Relaxed structures from a DFT study of WF6 adsorbed on hydroxylated α-Al2O3(0001), with 5.1 terminal OH and 5.1 bridging OH per nm²

They can include metastable forms and reference structures, such as a clean host or a free molecule. Learned potentials proposed many of the starting structures, and made any amorphous part.

A slab (Al56F6H28O98W), relaxed in r2SCAN+rVV10 with the first 56 atoms held:
189
Lattice="12.5758 0 0 -6.2879 10.891 0 0 0 33" pbc="T T F"
H 12.078 0.426 5.001
H 7.579 1.984 5.002
H 3.086 3.545 5.004
H -1.402 5.098 5.001
H 6.686 6.653 5.001
H 2.189 8.203 5
H -2.3 9.76 5
O 7.993 1.371 5.608
O 3.509 2.935 5.607
O -0.982 4.489 5.608
O 7.103 6.043 5.608
O 2.608 7.595 5.608
O -1.886 9.149 5.608
O 6.199 10.703 5.608
H 1.772 1.181 7.071
H 9.855 2.739 7.071
H 5.361 4.297 7.069
H 0.868 5.855 7.068
H -3.622 7.409 7.069
H 4.464 8.963 7.069
H -0.028 10.52 7.068
Al 7.934 1.521 7.303
Al 3.443 3.078 7.303
Al -1.048 4.633 7.303
Al 7.036 6.189 7.303
Al 2.545 7.744 7.303
Al -1.947 9.3 7.302
Al 6.138 10.855 7.303
O 1.209 1.086 7.858
O 9.293 2.642 7.858
O 4.803 4.198 7.859
O 0.311 5.755 7.858
O -4.18 7.31 7.858
O 3.904 8.866 7.857
O -0.588 10.422 7.856
O 10.981 0.625 8.012
O 3.784 1.529 8.037
O 6.489 2.181 8.012
O -0.707 3.085 8.038
O 1.997 3.737 8.011
O 7.378 4.64 8.038
O -2.493 5.293 8.012
O 2.887 6.196 8.038
O 5.591 6.848 8.012
O -1.605 7.752 8.038
O 1.1 8.405 8.012
O 6.479 9.307 8.038
O -3.392 9.96 8.012
O 1.988 10.864 8.038
Al 5.336 1.127 8.858
Al 0.845 2.683 8.858
Al 8.929 4.239 8.858
Al 4.438 5.795 8.858
Al -0.054 7.351 8.858
Al -4.545 8.906 8.858
Al 3.539 10.462 8.858
Al 2.731 0.52 9.204
Al 10.818 2.077 9.202
Al 6.323 3.635 9.199
Al 1.834 5.188 9.202
Al -2.658 6.744 9.203
Al 5.429 8.299 9.206
Al 0.935 9.854 9.201
O 4.304 0.078 10.097
O 6.746 0.545 10.123
O 9.608 0.959 10.138
O -0.188 1.632 10.1
O 2.254 2.104 10.129
O 5.114 2.52 10.136
O 7.895 3.194 10.089
O 10.339 3.662 10.123
O 0.625 4.076 10.135
O 3.406 4.748 10.098
O 5.846 5.217 10.127
O 8.709 5.634 10.138
O -1.085 6.306 10.096
O 1.356 6.775 10.129
O 4.217 7.191 10.143
O 7 7.859 10.105
O -3.136 8.326 10.131
O -0.274 8.743 10.144
O 2.509 9.413 10.101
O 4.951 9.883 10.136
O -4.765 10.298 10.144
Al 8.067 1.566 10.937
Al -0.912 4.675 10.95
Al 12.565 0.003 10.962
Al 3.579 3.118 10.957
Al 7.172 6.224 10.96
Al 2.679 7.78 10.957
Al -1.816 9.337 10.957
Al 5.399 1.034 11.454
Al 0.918 2.589 11.462
Al 9 4.149 11.46
Al 4.509 5.697 11.464
Al 0.012 7.254 11.465
Al -4.475 8.802 11.472
Al 3.609 10.364 11.458
O 8.36 0.064 12.282
O 11.216 0.485 12.306
O 1.083 0.957 12.326
O 3.866 1.628 12.27
O 6.725 2.037 12.269
O 9.168 2.498 12.28
O -0.626 3.184 12.259
O 2.241 3.603 12.288
O 4.683 4.067 12.319
O 7.46 4.745 12.265
O -2.258 5.159 12.288
O 0.191 5.62 12.304
O 2.97 6.297 12.276
O 5.832 6.712 12.286
O 8.28 7.175 12.338
O -1.521 7.849 12.289
O 1.345 8.274 12.296
O 3.783 8.748 12.344
O 6.56 9.408 12.294
O -3.154 9.821 12.291
O -0.717 10.295 12.314
Al 2.664 0.514 13.222
Al 10.732 2.089 13.184
Al 6.264 3.627 13.22
Al 1.753 5.182 13.219
Al 5.364 8.28 13.228
Al 0.843 9.861 13.194
Al -2.725 6.726 13.266
Al 8.122 1.487 13.526
Al -0.851 4.573 13.543
Al 3.656 3.023 13.556
Al 7.247 6.121 13.561
Al 2.748 7.682 13.559
Al -1.745 9.241 13.559
Al -6.227 10.814 13.572
O 6.999 0.416 14.409
O 9.674 1.081 14.374
O 2.5 1.966 14.394
O 5.206 2.607 14.374
O 10.546 3.508 14.36
O 0.698 4.168 14.365
O 6.077 5.08 14.398
O 8.772 5.714 14.422
O 1.591 6.636 14.4
O 4.296 7.284 14.38
O -2.894 8.199 14.426
O -0.177 8.847 14.376
O 5.199 9.752 14.444
O -4.682 10.395 14.391
O 7.779 3.087 14.465
O -1.203 6.165 14.536
O -2.105 10.84 14.549
O -0.305 1.526 14.587
O 3.285 4.61 14.588
O 6.866 7.723 14.557
O 2.406 9.269 14.652
Al 3.734 10.423 15.02
Al 5.544 1.066 15.122
Al 1.071 2.639 15.123
Al 4.645 5.74 15.127
Al 0.138 7.285 15.111
Al -4.349 8.842 15.129
Al 9.173 4.196 15.211
H 11.661 1.547 15.344
H 7.252 2.973 15.274
H -2.647 10.744 15.35
H 2.731 4.492 15.379
H -1.646 5.931 15.383
H 6.347 7.592 15.37
H 1.749 9.198 15.364
F -2.269 4.87 16.508
F 8.385 3.684 16.729
O 5.397 1.169 16.808
O 1.129 2.868 16.803
O 4.656 5.966 16.812
O 0.09 7.473 16.797
O -4.504 8.945 16.82
O 3.806 10.812 16.796
H 10.216 0.957 17.045
O 10.495 2.304 17.281
H 1.582 2.308 17.431
H 5.048 5.365 17.444
H 0.248 6.78 17.439
H -4.092 8.348 17.444
H 5.802 0.616 17.472
H 4.236 10.262 17.46
W 9.972 3.641 18.302
F -1.01 4.575 18.514
F 9.037 5.229 18.672
F 8.47 2.768 18.977
F 10.585 3.009 19.927

A slab (Al56F6H28O98W), relaxed in r2SCAN+rVV10 with the first 56 atoms held:
189
Lattice="12.5758 0 0 -6.2879 10.891 0 0 0 33" pbc="T T F"
H 12.078 0.426 5.001
H 7.579 1.984 5.002
H 3.086 3.545 5.004
H -1.402 5.098 5.001
H 6.686 6.653 5.001
H 2.189 8.203 5
H -2.3 9.76 5
O 7.993 1.371 5.608
O 3.509 2.935 5.607
O -0.982 4.489 5.608
O 7.103 6.043 5.608
O 2.608 7.595 5.608
O -1.886 9.149 5.608
O 6.199 10.703 5.608
H 1.772 1.181 7.071
H 9.855 2.739 7.071
H 5.361 4.297 7.069
H 0.868 5.855 7.068
H -3.622 7.409 7.069
H 4.464 8.963 7.069
H -0.028 10.52 7.068
Al 7.934 1.521 7.303
Al 3.443 3.078 7.303
Al -1.048 4.633 7.303
Al 7.036 6.189 7.303
Al 2.545 7.744 7.303
Al -1.947 9.3 7.302
Al 6.138 10.855 7.303
O 1.209 1.086 7.858
O 9.293 2.642 7.858
O 4.803 4.198 7.859
O 0.311 5.755 7.858
O -4.18 7.31 7.858
O 3.904 8.866 7.857
O -0.588 10.422 7.856
O 10.981 0.625 8.012
O 3.784 1.529 8.037
O 6.489 2.181 8.012
O -0.707 3.085 8.038
O 1.997 3.737 8.011
O 7.378 4.64 8.038
O -2.493 5.293 8.012
O 2.887 6.196 8.038
O 5.591 6.848 8.012
O -1.605 7.752 8.038
O 1.1 8.405 8.012
O 6.479 9.307 8.038
O -3.392 9.96 8.012
O 1.988 10.864 8.038
Al 5.336 1.127 8.858
Al 0.845 2.683 8.858
Al 8.929 4.239 8.858
Al 4.438 5.795 8.858
Al -0.054 7.351 8.858
Al -4.545 8.906 8.858
Al 3.539 10.462 8.858
Al 2.732 0.519 9.202
Al 10.816 2.076 9.203
Al 6.326 3.633 9.203
Al 1.833 5.189 9.201
Al -2.658 6.744 9.203
Al 5.428 8.3 9.205
Al 0.937 9.855 9.204
O 4.306 0.078 10.097
O 6.746 0.548 10.128
O 9.607 0.963 10.14
O -0.188 1.635 10.096
O 2.254 2.103 10.124
O 5.115 2.521 10.139
O 7.896 3.192 10.098
O 10.338 3.66 10.127
O 0.624 4.076 10.138
O 3.407 4.749 10.096
O 5.849 5.219 10.133
O 8.708 5.631 10.142
O -1.084 6.303 10.096
O 1.359 6.772 10.132
O 4.22 7.187 10.145
O 6.998 7.857 10.101
O -3.136 8.327 10.129
O -0.271 8.744 10.141
O 2.51 9.412 10.101
O 4.948 9.882 10.13
O -4.765 10.298 10.141
Al 3.575 3.117 10.944
Al 12.56 0.004 10.955
Al 8.07 1.561 10.952
Al -0.915 4.673 10.953
Al 7.174 6.23 10.962
Al 2.682 7.783 10.961
Al -1.811 9.338 10.957
Al 5.406 1.027 11.461
Al 0.91 2.585 11.458
Al 8.996 4.144 11.462
Al 4.51 5.701 11.461
Al 0.018 7.257 11.462
Al -4.476 8.812 11.465
Al 3.61 10.362 11.467
O 8.355 0.066 12.275
O 11.221 0.488 12.287
O 1.082 0.958 12.314
O 3.865 1.621 12.271
O 6.727 2.043 12.286
O 9.167 2.513 12.312
O -0.627 3.182 12.273
O 2.238 3.598 12.275
O 4.682 4.073 12.322
O 7.458 4.74 12.287
O -2.254 5.156 12.286
O 0.187 5.624 12.316
O 2.975 6.295 12.285
O 5.829 6.711 12.31
O 8.274 7.177 12.318
O -1.519 7.851 12.272
O 1.344 8.267 12.294
O 3.786 8.73 12.335
O 6.559 9.404 12.277
O -3.148 9.825 12.289
O -0.709 10.292 12.323
Al 2.65 0.512 13.217
Al 10.738 2.072 13.217
Al 6.255 3.622 13.221
Al 1.753 5.181 13.209
Al -2.727 6.738 13.218
Al 5.363 8.298 13.242
Al 0.862 9.85 13.228
Al 8.136 1.462 13.547
Al 3.639 3.009 13.532
Al -0.847 4.575 13.553
Al 7.25 6.144 13.568
Al 2.747 7.693 13.565
Al -1.736 9.246 13.559
Al 6.336 10.802 13.554
O 6.979 0.415 14.405
O 9.684 1.06 14.357
O 2.489 1.966 14.394
O 5.184 2.624 14.37
O -2 3.524 14.404
O 0.704 4.164 14.368
O 6.096 5.084 14.431
O 8.796 5.721 14.382
O 1.598 6.631 14.409
O 4.297 7.272 14.415
O -2.891 8.185 14.39
O -0.186 8.832 14.379
O 5.184 9.748 14.41
O -4.688 10.397 14.36
O 3.255 4.603 14.535
O -0.315 1.498 14.58
O 7.765 3.053 14.559
O -1.207 6.169 14.561
O 6.896 7.738 14.583
O 2.394 9.28 14.59
O -2.098 10.829 14.604
Al 5.54 1.085 15.121
Al 1.047 2.621 15.117
Al 9.13 4.172 15.12
Al 4.614 5.701 15.051
Al 0.153 7.288 15.126
Al -4.317 8.869 15.117
Al 3.747 10.424 15.13
H 2.697 4.492 15.323
H 11.706 1.382 15.371
H 7.25 2.915 15.373
H -1.761 6.067 15.352
H 6.37 7.625 15.402
H 1.851 9.155 15.386
H -2.649 10.689 15.396
O 5.566 1.382 16.799
O 1.047 2.827 16.804
O 9.026 4.293 16.811
O 4.465 5.394 16.809
O 0.067 7.423 16.817
O -4.17 9.187 16.782
O 3.731 10.713 16.799
F 5.855 7.436 17.042
H 4.925 4.599 17.113
F 3.27 7.516 17.155
H 1.413 2.206 17.432
H 9.426 3.685 17.431
H 0.538 6.858 17.428
H -3.799 8.576 17.417
H 5.957 0.801 17.451
H 4.082 10.119 17.463
W 4.568 6.891 18.361
F 4.684 8.732 18.649
F 5.925 5.683 18.736
F 3.148 5.827 18.873
F 4.665 7.054 20.201

A slab (Al56F6H28O98W), relaxed in r2SCAN+rVV10 with the first 56 atoms held:
189
Lattice="12.5758 0 0 -6.2879 10.891 0 0 0 33" pbc="T T F"
H 12.078 0.426 5.001
H 7.579 1.984 5.002
H 3.086 3.545 5.004
H -1.402 5.098 5.001
H 6.686 6.653 5.001
H 2.189 8.203 5
H -2.3 9.76 5
O 7.993 1.371 5.608
O 3.509 2.935 5.607
O -0.982 4.489 5.608
O 7.103 6.043 5.608
O 2.608 7.595 5.608
O -1.886 9.149 5.608
O 6.199 10.703 5.608
H 1.772 1.181 7.071
H 9.855 2.739 7.071
H 5.361 4.297 7.069
H 0.868 5.855 7.068
H -3.622 7.409 7.069
H 4.464 8.963 7.069
H -0.028 10.52 7.068
Al 7.934 1.521 7.303
Al 3.443 3.078 7.303
Al -1.048 4.633 7.303
Al 7.036 6.189 7.303
Al 2.545 7.744 7.303
Al -1.947 9.3 7.302
Al 6.138 10.855 7.303
O 1.209 1.086 7.858
O 9.293 2.642 7.858
O 4.803 4.198 7.859
O 0.311 5.755 7.858
O -4.18 7.31 7.858
O 3.904 8.866 7.857
O -0.588 10.422 7.856
O 10.981 0.625 8.012
O 3.784 1.529 8.037
O 6.489 2.181 8.012
O -0.707 3.085 8.038
O 1.997 3.737 8.011
O 7.378 4.64 8.038
O -2.493 5.293 8.012
O 2.887 6.196 8.038
O 5.591 6.848 8.012
O -1.605 7.752 8.038
O 1.1 8.405 8.012
O 6.479 9.307 8.038
O -3.392 9.96 8.012
O 1.988 10.864 8.038
Al 5.336 1.127 8.858
Al 0.845 2.683 8.858
Al 8.929 4.239 8.858
Al 4.438 5.795 8.858
Al -0.054 7.351 8.858
Al -4.545 8.906 8.858
Al 3.539 10.462 8.858
Al 2.731 0.52 9.204
Al 10.818 2.077 9.202
Al 6.323 3.635 9.199
Al 1.834 5.188 9.202
Al -2.658 6.744 9.203
Al 5.429 8.299 9.206
Al 0.935 9.854 9.201
O 4.304 0.078 10.096
O 6.746 0.545 10.123
O 9.608 0.959 10.138
O -0.188 1.632 10.1
O 2.254 2.104 10.129
O 5.114 2.52 10.136
O 7.895 3.194 10.088
O 10.339 3.662 10.123
O 0.625 4.076 10.135
O 3.406 4.748 10.098
O 5.846 5.217 10.127
O 8.709 5.634 10.138
O -1.085 6.306 10.096
O 1.356 6.775 10.129
O 4.217 7.191 10.143
O 7 7.859 10.105
O -3.136 8.326 10.131
O -0.274 8.743 10.144
O 2.51 9.413 10.101
O 4.951 9.883 10.136
O -4.765 10.298 10.144
Al 8.067 1.566 10.937
Al -0.913 4.675 10.95
Al 12.565 0.003 10.963
Al 3.579 3.118 10.956
Al 7.172 6.224 10.96
Al 2.679 7.78 10.957
Al -1.816 9.337 10.957
Al 5.399 1.034 11.453
Al 0.918 2.589 11.461
Al 9 4.149 11.46
Al 4.509 5.697 11.464
Al 0.012 7.254 11.465
Al -4.475 8.802 11.472
Al 3.608 10.364 11.458
O 8.36 0.064 12.282
O 11.216 0.485 12.307
O 1.083 0.957 12.326
O 3.866 1.628 12.269
O 6.725 2.037 12.269
O 9.168 2.499 12.28
O -0.626 3.184 12.259
O 2.241 3.603 12.288
O 4.683 4.067 12.319
O 7.46 4.745 12.265
O -2.258 5.159 12.288
O 0.191 5.62 12.304
O 2.97 6.297 12.276
O 5.832 6.712 12.286
O 8.28 7.175 12.339
O -1.521 7.849 12.289
O 1.344 8.274 12.296
O 3.783 8.748 12.344
O 6.56 9.408 12.294
O -3.154 9.82 12.291
O -0.717 10.295 12.314
Al 2.664 0.514 13.221
Al 10.731 2.089 13.183
Al 6.263 3.627 13.22
Al 1.753 5.182 13.22
Al 5.364 8.281 13.228
Al 0.843 9.861 13.194
Al -2.725 6.725 13.266
Al 8.122 1.487 13.525
Al -0.851 4.573 13.543
Al 3.656 3.023 13.556
Al 7.247 6.121 13.561
Al 2.748 7.682 13.559
Al -1.745 9.241 13.559
Al -6.227 10.815 13.572
O 6.999 0.416 14.409
O 9.674 1.081 14.373
O 2.5 1.965 14.393
O 5.206 2.607 14.373
O 10.546 3.508 14.359
O 0.697 4.168 14.364
O 6.077 5.08 14.398
O 8.772 5.714 14.423
O 1.591 6.636 14.4
O 4.296 7.284 14.38
O -2.894 8.198 14.426
O -0.177 8.848 14.376
O 5.199 9.752 14.444
O -4.682 10.395 14.391
O 7.778 3.087 14.465
O -1.203 6.165 14.536
O -2.105 10.84 14.549
O -0.305 1.527 14.59
O 3.285 4.61 14.588
O 6.866 7.723 14.557
O 2.405 9.269 14.651
Al 3.733 10.423 15.019
Al 5.543 1.066 15.122
Al 1.073 2.64 15.123
Al 4.644 5.74 15.127
Al 0.138 7.285 15.111
Al -4.349 8.843 15.129
Al 9.174 4.195 15.211
H 11.659 1.552 15.345
H 7.252 2.972 15.273
H -2.647 10.745 15.349
H 2.732 4.489 15.38
H -1.645 5.931 15.383
H 6.347 7.592 15.37
H 1.748 9.198 15.363
F -2.269 4.87 16.508
F 8.396 3.669 16.729
O 5.395 1.169 16.808
O 1.142 2.875 16.802
O 4.656 5.969 16.812
O 0.09 7.473 16.797
O -4.504 8.946 16.819
O 3.802 10.808 16.796
H 10.222 0.951 17.042
O 10.516 2.3 17.267
H 1.596 2.314 17.428
H 5.045 5.366 17.445
H 0.25 6.78 17.439
H -4.091 8.35 17.444
H 5.801 0.617 17.472
H 4.232 10.257 17.459
W 9.989 3.628 18.297
F -1 4.572 18.508
F 9.043 5.208 18.678
F 8.494 2.74 18.971
F 10.609 2.993 19.917

A slab (Al56F6H28O98W), relaxed in r2SCAN+rVV10 with the first 56 atoms held:
189
Lattice="12.5758 0 0 -6.2879 10.891 0 0 0 33" pbc="T T F"
H 12.078 0.426 5.001
H 7.579 1.984 5.002
H 3.086 3.545 5.004
H -1.402 5.098 5.001
H 6.686 6.653 5.001
H 2.189 8.203 5
H -2.3 9.76 5
O 7.993 1.371 5.608
O 3.509 2.935 5.607
O -0.982 4.489 5.608
O 7.103 6.043 5.608
O 2.608 7.595 5.608
O -1.886 9.149 5.608
O 6.199 10.703 5.608
H 1.772 1.181 7.071
H 9.855 2.739 7.071
H 5.361 4.297 7.069
H 0.868 5.855 7.068
H -3.622 7.409 7.069
H 4.464 8.963 7.069
H -0.028 10.52 7.068
Al 7.934 1.521 7.303
Al 3.443 3.078 7.303
Al -1.048 4.633 7.303
Al 7.036 6.189 7.303
Al 2.545 7.744 7.303
Al -1.947 9.3 7.302
Al 6.138 10.855 7.303
O 1.209 1.086 7.858
O 9.293 2.642 7.858
O 4.803 4.198 7.859
O 0.311 5.755 7.858
O -4.18 7.31 7.858
O 3.904 8.866 7.857
O -0.588 10.422 7.856
O 10.981 0.625 8.012
O 3.784 1.529 8.037
O 6.489 2.181 8.012
O -0.707 3.085 8.038
O 1.997 3.737 8.011
O 7.378 4.64 8.038
O -2.493 5.293 8.012
O 2.887 6.196 8.038
O 5.591 6.848 8.012
O -1.605 7.752 8.038
O 1.1 8.405 8.012
O 6.479 9.307 8.038
O -3.392 9.96 8.012
O 1.988 10.864 8.038
Al 5.336 1.127 8.858
Al 0.845 2.683 8.858
Al 8.929 4.239 8.858
Al 4.438 5.795 8.858
Al -0.054 7.351 8.858
Al -4.545 8.906 8.858
Al 3.539 10.462 8.858
Al 2.732 0.52 9.204
Al 10.818 2.077 9.202
Al 6.324 3.634 9.2
Al 1.834 5.188 9.202
Al -2.658 6.744 9.203
Al 5.429 8.299 9.206
Al 0.935 9.855 9.201
O 4.303 0.079 10.097
O 6.746 0.546 10.124
O 9.609 0.959 10.137
O -0.188 1.632 10.1
O 2.253 2.104 10.129
O 5.113 2.52 10.137
O 7.896 3.193 10.09
O 10.339 3.662 10.124
O 0.625 4.076 10.134
O 3.406 4.748 10.098
O 5.846 5.216 10.127
O 8.709 5.633 10.139
O -1.086 6.306 10.096
O 1.356 6.775 10.128
O 4.218 7.191 10.143
O 7.001 7.858 10.104
O -3.135 8.327 10.132
O -0.274 8.744 10.144
O 2.51 9.412 10.101
O 4.951 9.882 10.135
O -4.765 10.298 10.144
Al 8.068 1.565 10.939
Al -0.912 4.675 10.949
Al 12.565 0.002 10.961
Al 3.577 3.119 10.957
Al 7.172 6.224 10.959
Al 2.679 7.78 10.956
Al -1.815 9.339 10.959
Al 5.398 1.037 11.455
Al 0.917 2.588 11.461
Al 9 4.147 11.461
Al 4.509 5.696 11.463
Al 0.011 7.255 11.464
Al -4.473 8.803 11.472
Al 3.609 10.363 11.456
O 8.361 0.064 12.28
O 11.215 0.483 12.304
O 1.083 0.955 12.324
O 3.864 1.629 12.273
O 6.726 2.04 12.272
O 9.17 2.498 12.285
O -0.626 3.184 12.259
O 2.239 3.603 12.286
O 4.682 4.067 12.319
O 7.462 4.742 12.269
O -2.258 5.159 12.287
O 0.191 5.621 12.303
O 2.969 6.297 12.275
O 5.832 6.709 12.284
O 8.282 7.175 12.337
O -1.522 7.853 12.289
O 1.344 8.274 12.295
O 3.784 8.747 12.344
O 6.561 9.407 12.291
O -3.154 9.823 12.295
O -0.719 10.298 12.314
Al 2.661 0.519 13.225
Al 10.736 2.084 13.19
Al 6.261 3.627 13.223
Al 1.753 5.181 13.219
Al 5.366 8.277 13.226
Al 0.842 9.863 13.19
Al -2.724 6.73 13.263
Al 8.123 1.487 13.528
Al -0.853 4.573 13.54
Al 3.653 3.022 13.558
Al 7.248 6.121 13.56
Al 2.749 7.681 13.558
Al -1.747 9.248 13.563
Al -6.224 10.81 13.568
O 6.998 0.413 14.4
O 9.673 1.076 14.378
O 2.49 1.972 14.4
O 5.205 2.608 14.372
O 10.545 3.509 14.359
O 0.695 4.172 14.367
O 6.079 5.082 14.402
O 8.775 5.718 14.425
O 1.591 6.636 14.4
O 4.297 7.283 14.38
O -2.892 8.201 14.429
O -0.178 8.851 14.374
O 5.203 9.748 14.44
O -4.68 10.393 14.392
O 7.782 3.083 14.486
O -1.202 6.171 14.528
O 6.864 7.723 14.543
O -0.312 1.522 14.569
O 3.284 4.611 14.576
O 2.403 9.266 14.648
O -2.103 10.848 14.565
Al 3.735 10.414 15.011
Al 5.552 1.072 15.127
Al 1.058 2.639 15.132
Al 4.642 5.738 15.126
Al 0.138 7.29 15.105
Al -4.351 8.839 15.129
Al 9.172 4.199 15.207
H 11.677 1.515 15.344
H 7.25 2.964 15.291
H 2.742 4.487 15.374
H -1.649 5.946 15.373
H 6.357 7.596 15.364
H 1.747 9.199 15.361
H -2.669 10.772 15.351
F -2.229 4.857 16.497
O 5.497 1.229 16.81
O 1.145 2.7 16.82
F 8.404 3.737 16.754
O 4.609 5.939 16.813
O 0.085 7.481 16.791
O -4.556 8.886 16.815
O 3.827 10.764 16.797
H 10.221 0.895 17.047
O 10.481 2.277 17.27
H 0.62 3.257 17.396
H 4.969 5.321 17.448
H 0.264 6.808 17.447
H -4.117 8.322 17.45
H 4.327 10.225 17.421
H 5.827 0.638 17.483
W 10.024 3.647 18.275
F -0.832 4.423 18.366
F 9.226 5.295 18.69
F 8.516 2.835 18.996
F 10.647 3.08 19.916

A slab (Al56F6H28O98W), relaxed in r2SCAN+rVV10 with the first 56 atoms held:
189
Lattice="12.5758 0 0 -6.2879 10.891 0 0 0 33" pbc="T T F"
H 12.078 0.426 5.001
H 7.579 1.984 5.002
H 3.086 3.545 5.004
H -1.402 5.098 5.001
H 6.686 6.653 5.001
H 2.189 8.203 5
H -2.3 9.76 5
O 7.993 1.371 5.608
O 3.509 2.935 5.607
O -0.982 4.489 5.608
O 7.103 6.043 5.608
O 2.608 7.595 5.608
O -1.886 9.149 5.608
O 6.199 10.703 5.608
H 1.772 1.181 7.071
H 9.855 2.739 7.071
H 5.361 4.297 7.069
H 0.868 5.855 7.068
H -3.622 7.409 7.069
H 4.464 8.963 7.069
H -0.028 10.52 7.068
Al 7.934 1.521 7.303
Al 3.443 3.078 7.303
Al -1.048 4.633 7.303
Al 7.036 6.189 7.303
Al 2.545 7.744 7.303
Al -1.947 9.3 7.302
Al 6.138 10.855 7.303
O 1.209 1.086 7.858
O 9.293 2.642 7.858
O 4.803 4.198 7.859
O 0.311 5.755 7.858
O -4.18 7.31 7.858
O 3.904 8.866 7.857
O -0.588 10.422 7.856
O 10.981 0.625 8.012
O 3.784 1.529 8.037
O 6.489 2.181 8.012
O -0.707 3.085 8.038
O 1.997 3.737 8.011
O 7.378 4.64 8.038
O -2.493 5.293 8.012
O 2.887 6.196 8.038
O 5.591 6.848 8.012
O -1.605 7.752 8.038
O 1.1 8.405 8.012
O 6.479 9.307 8.038
O -3.392 9.96 8.012
O 1.988 10.864 8.038
Al 5.336 1.127 8.858
Al 0.845 2.683 8.858
Al 8.929 4.239 8.858
Al 4.438 5.795 8.858
Al -0.054 7.351 8.858
Al -4.545 8.906 8.858
Al 3.539 10.462 8.858
Al 2.731 0.521 9.203
Al 10.817 2.077 9.204
Al 6.324 3.631 9.2
Al 1.834 5.189 9.204
Al -2.657 6.745 9.201
Al 5.425 8.301 9.203
Al 0.937 9.854 9.203
O 4.304 0.078 10.097
O 6.745 0.544 10.124
O 9.609 0.964 10.14
O -0.189 1.638 10.104
O 2.252 2.105 10.129
O 5.115 2.517 10.136
O 7.899 3.189 10.094
O 10.341 3.661 10.131
O 0.621 4.075 10.146
O 3.404 4.747 10.097
O 5.846 5.216 10.123
O 8.711 5.632 10.135
O -1.085 6.303 10.099
O 1.357 6.771 10.132
O 4.217 7.188 10.141
O 6.998 7.862 10.093
O -3.136 8.329 10.125
O -0.272 8.743 10.14
O 2.511 9.412 10.101
O 4.95 9.884 10.133
O -4.767 10.301 10.142
Al 8.069 1.557 10.946
Al 7.171 6.23 10.939
Al 12.56 0.007 10.961
Al 3.577 3.116 10.954
Al -0.915 4.676 10.962
Al 2.682 7.782 10.963
Al -1.813 9.338 10.953
Al 5.402 1.026 11.457
Al 0.909 2.59 11.468
Al 9 4.141 11.457
Al 4.508 5.697 11.462
Al 0.019 7.255 11.463
Al -4.479 8.816 11.459
Al 3.615 10.362 11.468
O 8.36 0.066 12.271
O 11.221 0.491 12.294
O 1.085 0.96 12.325
O 3.864 1.625 12.274
O 6.73 2.036 12.273
O 9.174 2.516 12.321
O -0.632 3.185 12.301
O 2.235 3.602 12.292
O 4.677 4.056 12.299
O 7.458 4.737 12.258
O -2.256 5.154 12.293
O 0.185 5.625 12.324
O 2.976 6.296 12.283
O 5.829 6.715 12.281
O 8.273 7.181 12.299
O -1.523 7.852 12.272
O 1.344 8.265 12.292
O 3.789 8.732 12.337
O 6.563 9.41 12.284
O -3.153 9.824 12.289
O -0.709 10.288 12.318
Al 2.659 0.517 13.219
Al 10.737 2.075 13.237
Al 6.245 3.617 13.192
Al 1.762 5.185 13.216
Al -2.738 6.746 13.202
Al 5.364 8.295 13.245
Al 0.865 9.844 13.216
Al 8.135 1.458 13.539
Al 7.223 6.132 13.519
Al 3.651 3.025 13.556
Al -0.85 4.582 13.573
Al 2.768 7.682 13.572
Al -1.739 9.245 13.552
Al -6.236 10.807 13.561
O 6.989 0.405 14.398
O 9.681 1.067 14.372
O 2.496 1.971 14.408
O 5.203 2.603 14.367
O 0.711 4.176 14.387
O 6.064 5.063 14.359
O 8.775 5.744 14.355
O 1.603 6.631 14.406
O 4.315 7.277 14.417
O -2.893 8.194 14.404
O -0.189 8.835 14.379
O 5.188 9.758 14.419
O -4.683 10.398 14.39
O 7.756 3.049 14.525
O -2.021 3.552 14.458
O 6.876 7.728 14.526
O -0.318 1.515 14.574
O 3.328 4.61 14.57
O -1.209 6.185 14.562
O 2.394 9.279 14.581
O -2.107 10.838 14.56
Al 5.546 1.062 15.113
Al 1.055 2.629 15.127
Al 9.068 4.199 15.098
Al 0.162 7.292 15.12
Al -4.347 8.84 15.106
Al 3.743 10.421 15.129
Al 4.684 5.755 15.199
H 7.191 2.96 15.311
H 2.726 4.527 15.327
H -1.783 6.111 15.34
H -2.67 10.747 15.346
H 11.725 1.396 15.379
H 6.397 7.559 15.36
H 1.828 9.184 15.365
O 8.611 4.465 16.738
F 3.646 5.85 16.718
O 5.904 6.096 16.669
O 5.487 1.216 16.805
O 0.984 2.775 16.818
H 6.771 5.646 16.754
O 0.109 7.435 16.815
O -4.475 8.876 16.805
O 3.682 10.659 16.811
H 5.908 0.618 17.421
H 1.418 2.196 17.442
H 0.565 6.846 17.416
H -3.955 8.341 17.402
H 4.059 10.045 17.441
H 8.816 3.923 17.5
F 4.6 7.976 17.628
W 4.856 6.305 18.396
F 4.772 4.47 18.523
F 6.613 6.025 18.942
F 3.11 6.202 19.003
F 4.973 7.25 19.976
